First-principles data

When F on O's site in amorphous InGaZnO4 of low density (4.75 g/cm³) (charge -1, as a fluoride ion, with two electrons trapped near it, with F bonded to Zn at 2.02 Å, Zn at 2.20 Å, In at 2.31 Å) is calculated with r2SCAN (remark: a learned potential made the glass), the highest harmonic wavenumber of the defect's atoms, with the host held is 325 cm-1 and the Bader charge of that F is -0.80 e.